First-principles data

Within PBE, HfGe (P-3m1) is found to have a lowest optical phonon at the zone centre (negative if imaginary) of 86.22 cm⁻¹.